DFT results

Ba2Pt [P-3m1], (0001) surface by r2SCAN+rVV10 => surface energy per unit area 0.27 J/m²